DFT results

PtTcP8F24 (P-43m)
functional: r2SCAN+rVV10
remark: the magnetic order is undecided
maximum local magnetic moment: 0.93 μ_B
saturation magnetization: 0.07 T

CsAc2CuTeSe3 (Cmcm)
functional: r2SCAN+rVV10
D_calc: 6.21 g/cm3
signed distance to the hull of all other phases (positive above): 39 meV atom⁻¹
crystal binding energy relative to isolated atoms: 4.64 eV atom⁻¹

Y4AlN3 (P6_3/mmc)
functional: DFT-r2SCAN
volume per atom: 17 Å^3/atom

Zn3Ge5Re4O6N10 (Cm)
functional: DFT-r2SCAN
D_calc: 8.74 g/cm3
signed distance to the hull of all other phases (positive above): 12 meV atom⁻¹
crystal binding energy relative to isolated atoms: 4.98 eV atom⁻¹

Ti3AlC4 (Pm-3m)
functional: DFT-r2SCAN
D_calc: 4.52 g/cm3
signed distance to the hull of all other phases (positive above): 233 meV atom⁻¹
crystal binding energy relative to isolated atoms: 6.56 eV atom⁻¹
electronic density of states at the Fermi level N(EF): 0.35 per eV per atom

InZr4N4 (I4/mmm)
functional: DFT-r2SCAN
volume per atom: 14 Å^3/atom

MgSi5P2 (P-4m2), point defect V_Mg^×, Mg-rich conditions
functional: DFT-r2SCAN
E_form: 2.8 eV

Cs2In2Sb3 (C2/m)
functional: r2SCAN+rVV10
volume per atom: 42 Å^3/atom

Ga2Al2Si11C11O6 (P3m1)
functional: r2SCAN+rVV10
formation energy per atom: -1.0 eV atom⁻¹

Na3Y7Ge2S8 (P1), (114) surface
functional: DFT-r2SCAN
surface energy: 0.6 J/m2

Cd2Zn2Te3Se (C2)
functional: r2SCAN+rVV10
formation energy per atom: -0.6 eV atom⁻¹

Y2Mo3O12 (yttrium molybdate) (C2/c)
functional: DFT-r2SCAN
G-modulus: 34 GPa
E: 90 GPa

Ca3ScAlSiS8 (Pc), (001) surface
functional: DFT-r2SCAN
surface energy: 0.7 J/m2

CsRbSi2 (C2/c)
functional: DFT-HSE06
calculated band-gap energy: 1.9 eV

SbTe3 (P-3m1), (11-21) slab
functional: r2SCAN+rVV10
surface energy: 0.3 J/m2

CaMg2Zr3N6 (Fddd)
functional: DFT-r2SCAN
calculated band-gap energy: 0.7 eV